First-principles data

Crystal & System & Method & Remark & Minimum log10 ratio of the uptake rate on Cu(111) to that on HfO₂ at 350 °C & Upper limit of log10(R_Cu(111)/R_HfO₂) for uptake at 350 °C \\
\hline
bare Cu(111) vs. a-HfO₂ (6.7 OH/nm²) & initial uptake of tetrakis(tert-butoxo)hafnium after the inhibitor bis(dimethylamino)dimethylsilane (100 Pa; a full layer wherever it stays), p_precursor = 10 Pa & transition-state theory on r2SCAN+rVV10 (no better than guessing on published processes) & this method missed its lab check on sticking probabilities; first steps on ideal surfaces, not a film's selectivity; one patch of a glass that a learned potential made; the limits are for a further step that takes 1 s or no time; this approach missed its lab check on selectivity; uptake on HfO2 is rough & 9.8 & 13.5 \\